First-principles data

DFT (r2SCAN) run on Ca-Cu-Zn compound Ca2Cu3Zn [P6_3/mmc], (10-10) face, 9.2 Å film finished: work function φ = 2.6 eV